Simulation summary

crystal & system & functional & remark & nuclear quadrupole coupling constant C_Q of ¹⁷O [MHz] \\
\hline
a-InGaZnO$_4$ (cooling rate 3 K/ps) & O atom (bonded to 2 In and 1 Zn; 3.05 Å from the defect) at an O vacancy holding one H (charge +1; as H on metal; the missing O was bonded to 2 Ga and 1 Zn; nearest metals Ga at 1.7 Å, Zn at 1.8 Å, Ga at 2.1 Å, Zn at 3.6 Å and In at 3.6 Å) & HSE06 on r2SCAN geometries & such values missed their lab check; a learned potential made the glass; includes a lasting rearrangement of the glass & 6.27 \\